Calculated properties

[PET-OMat-S (machine-learned potential)] Nb4Mo (#87): lowest optical phonon at the zone centre (negative if imaginary) = 151.2 cm⁻¹
[PBEsol] Pt5Li (#123): lowest optical phonon at the zone centre (negative if imaginary) = 46.89 cm⁻¹
[PBEsol] Co4ZnAl3 (#123): lowest optical phonon at the zone centre (negative if imaginary) = 124.9 cm⁻¹
[PET-OMat-S (machine-learned potential)] HfVPd10 (#12): lowest optical phonon at the zone centre (negative if imaginary) = 73.64 cm⁻¹
[PBEsol] LiN3 (R-3m), +3.38% shear strain between [0001] and [1-100]: lowest optical phonon at the zone centre (negative if imaginary) = 106.3 cm⁻¹, mean electronic relative permittivity = 2.840, long-wavelength refractive index (mean over directions) = 1.685
[CHGNet 0.3.0 (machine-learned potential)] Ca2PtAu (#38), +1.2% uniaxial strain along [100]: lowest optical phonon at the zone centre (negative if imaginary) = 44.93 cm⁻¹
[LDA] MgHg3SSe3 (P3m1): lowest optical phonon at the zone centre (negative if imaginary) = 19.32 cm⁻¹
[PBEsol] ZrSi4C5 (#160): lowest optical phonon at the zone centre (negative if imaginary) = 33.74 cm⁻¹
[MACE-MPA-0 (machine-learned potential)] Nb6MoPd (#65): lowest optical phonon at the zone centre (negative if imaginary) = 99.17 cm⁻¹
[SevenNet-l3i5 (machine-learned potential)] ordered Sc0.5In0.5N (#156): lowest optical phonon at the zone centre (negative if imaginary) = 62.90 cm⁻¹
[HSE06+D3(BJ)] C4H5N3Se5 (#2): lowest optical phonon at the zone centre (negative if imaginary) = 26.43 cm⁻¹
[MACE-MPA-0 (machine-learned potential)] AgAu3Bi4O8 (#166): lowest optical phonon at the zone centre (negative if imaginary) = -88.70 cm⁻¹